Cd2Sn2S3Se [Pm]
functional: MACE-MPA-0 (machine-learned potential)
VRH shear modulus G: 19.18 GPa
aggregate Young's modulus Y (VRH): 51.96 GPa

NiAuSn8 [C222]
functional: MACE-MPA-0 (machine-learned potential)
compression modulus: 54 GPa

Ga2CO [P3m1]
functional: PBE
enthalpy of formation: -0.46 eV/atom

Li2PTaO6 [R3]
functional: PBEsol
remark: doubtful: it includes the strain energy of another functional's geometry
enthalpy of formation: -2.41 eV/atom

ZrTiN2 [R-3m]
functional: revTPSS
remark: doubtful: it includes the strain energy of another functional's geometry
enthalpy of formation: -1.80 eV/atom

ZnTi2P2Cl2 [Cm]
functional: PBEsol
mean distance between the zinc site and the 5 closest atoms: 2.423 Å

TiCoPtAl [Pmmm]
functional: revPBE
lowest optical phonon frequency at Γ (imaginary shown as negative): 97.32 cm⁻¹

NaAuS2 [I4_1/amd]
functional: PBE
remark: doubtful: it includes the strain energy of another functional's geometry
enthalpy of formation: -0.36 eV/atom